Simulation summary

initially clean Mo(110) surface with F at a coverage of 4.8 × 10¹⁴ cm⁻², recoil ejection of MoF2 from the surface, single trajectory, E_recoil = 10.04 eV, whole-group kick of MoF2 (shared ligands counted) outward along the surface normal, 10 Mo-Mo + 4 F-Mo anchoring bonds, Mo depth 1.37 Å below the highest atom, 0.84 nm² cell at 0 K / r2SCAN molecular dynamics / kinetic energy of the MoF2 along the normal (at 161.02 fs) 1.12 eV / kinetic energy of the MoF2 along the normal (at 203.51 fs) 0.84 eV